Sr2Ca4TeSe5 [C2], +2.25% shear strain between [100] and [010] by vdW-DF-C09 → energy relative to the unstrained cell 1.415 meV/atom, shear stress 0.713 GPa
ZnNbF6 [P312, #149], +1.6% biaxial strain in the (0001) plane by PET-OMAD-S (machine-learned potential) → energy relative to the unstrained cell 1.145 meV/atom, mean in-plane stress, positive in tension 0.869 GPa
Mg2HfZrN4 [P2/m], +1.2% biaxial strain in the (010) plane by PET-OMat-S (machine-learned potential) → energy relative to the unstrained cell 4.094 meV/atom, mean in-plane stress, positive in tension 4.693 GPa
GaAlNAs [P2221, #17], -1% biaxial strain in the (010) plane by DFT-r2SCAN → energy relative to the unstrained cell 1.684 meV/atom, mean in-plane stress, positive in tension -1.605 GPa
rock-salt YN [Fm-3m], +1.2% shear strain between [001] and [110] by r2SCAN+rVV10 → energy relative to the unstrained cell 0.862 meV/atom, shear stress 1.579 GPa
CaZnP [C2/m, #12], +2% uniaxial strain along [010] by DFT-r2SCAN → energy relative to the unstrained cell 2.003 meV/atom, uniaxial stress, positive in tension 1.479 GPa
Ca3MgO4 [Cmmm, #65], +1.6% uniaxial strain along [001], other dimensions held by BEEF-vdW → energy relative to the unstrained cell 1.883 meV/atom, uniaxial stress, positive in tension 3.122 GPa
Sr4SbTe2Cl [I4/mmm, #139], +2.4% biaxial strain in the (100) plane, other dimensions held by TM → energy relative to the unstrained cell 9.741 meV/atom, mean in-plane stress, positive in tension 1.779 GPa
CuPt-ordered In0.5Al0.5P [R3m, #160], -1% uniaxial strain along [0001] by GFN1-xTB (tight binding) → energy relative to the unstrained cell 0.722 meV/atom, uniaxial stress, positive in tension -0.983 GPa
Al4NSb3 [I-42m], +3% uniaxial strain along [110] by r2SCAN-L → energy relative to the unstrained cell 6.077 meV/atom, uniaxial stress, positive in tension 2.856 GPa
Sr3Al2As3P [C2], +2.4% uniaxial strain along [100] by BEEF-vdW → energy relative to the unstrained cell 3.173 meV/atom, uniaxial stress, positive in tension 1.559 GPa
ScGaAlN3 [P3m1, #156], -1.5% biaxial strain in the (0001) plane by TM → energy relative to the unstrained cell 8.731 meV/atom, mean in-plane stress, positive in tension -9.408 GPa
InSe [C2/m], +1.5% biaxial strain in the (100) plane by PET-MAD-S 1.6+D3(BJ) (machine-learned potential) (remark: doubtful: it relaxed to a cell whose proportions differ from the given one's by over 8%) → energy relative to the unstrained cell 1.892 meV/atom, mean in-plane stress, positive in tension 0.755 GPa
ordered Sn0.5Ge3.5C [I-4m2, #119], +1% biaxial strain in the (100) plane by DFT-r2SCAN → energy relative to the unstrained cell 1.920 meV/atom, mean in-plane stress, positive in tension 1.648 GPa
ordered In0.5Ga0.5As0.25P0.5Sb0.25 [P2, #3], -1% biaxial strain in the (100) plane by MACE-MPA-0 (machine-learned potential) → energy relative to the unstrained cell 1.212 meV/atom, mean in-plane stress, positive in tension -0.730 GPa
L10 VPt, -2% biaxial strain in the (001) plane by PET-OMat-S (machine-learned potential) → energy relative to the unstrained cell 16.63 meV/atom, mean in-plane stress, positive in tension -9.715 GPa
ordered ZnSn0.5Si0.5N2 [I-4, #82], +2% biaxial strain in the (001) plane by r2SCAN+D3(BJ) → energy relative to the unstrained cell 6.146 meV/atom, mean in-plane stress, positive in tension 4.134 GPa
InS [Pnnm, #58], -0.8% biaxial strain in the (001) plane by DFT-r2SCAN → energy relative to the unstrained cell 0.976 meV/atom, mean in-plane stress, positive in tension -0.738 GPa
LaCu2Ga3 [P6/mmm, #191], -1.6% biaxial strain in the (10-10) plane by DFT-r2SCAN (remark: doubtful) → energy relative to the unstrained cell 5.046 meV/atom
3R-MoSe2, -1.6% uniaxial strain along [0001] by rev-vdW-DF2 → energy relative to the unstrained cell 0.920 meV/atom, uniaxial stress, positive in tension -0.790 GPa
SrThBr6 [R-3], +1% biaxial strain in the (0001) plane by DFT-r2SCAN → energy relative to the unstrained cell 0.382 meV/atom, mean in-plane stress, positive in tension 0.155 GPa
ZrHf2SSe5 [P3m1, #156], -1.5% uniaxial strain along [11-20], other dimensions held by rVV10 → energy relative to the unstrained cell 2.106 meV/atom, uniaxial stress, positive in tension -1.805 GPa
scheelite LaNbO4, +3% uniaxial strain along [001] by DFT-r2SCAN → energy relative to the unstrained cell 4.967 meV/atom, uniaxial stress, positive in tension 3.701 GPa
AlBN2 [Pmc21, #26], +1% biaxial strain in the (001) plane, other dimensions held by CHGNet 0.3.0 (machine-learned potential) → energy relative to the unstrained cell 2.492 meV/atom, mean in-plane stress, positive in tension 4.773 GPa